{"compound": "CuMoC2O4NH5", "space_group": "No. 2", "method": "r²SCAN", "mean Bader charge (N) [e]": -1.10, "mean Bader charge (H) [e]": 0.14, "mean Bader charge (Cu) [e]": 1.22, "mean Bader charge (Mo) [e]": 2.70, "mean Bader charge (C) [e]": 0.30, "mean Bader charge (O) [e]": -1.04}
{"compound": "zircon-type BVO", "method": "r²SCAN", "elastic constant (C11) [GPa]": 206, "elastic constant (C12) [GPa]": 46.4, "elastic constant (C13) [GPa]": 91.3, "elastic constant (C33) [GPa]": 288, "elastic constant (C44) [GPa]": 37.9, "elastic constant (C66) [GPa]": 9.6}